Simulation summary

formula & system & method & remark & isotropic ¹³⁹La hyperfine coupling a [MHz] & axial ¹³⁹La hyperfine coupling b (A∥ = a + 2b) [MHz] \\
\hline
hexagonal lanthanum(III) oxide & complex formed by substitutional aluminum on the lanthanum site and substitutional yttrium on the lanthanum site (AlLa–YLa), charge -1, spin 1/2, about Cs symmetry, nucleus: La with 7 O at 2.34 to 2.74 Å, 6.64 Å from the atom with the most spin, mean of 2 alike & r2SCAN on HSE06 geometries & the isotropic part lacks core polarization & 13.8 & -0.26 \\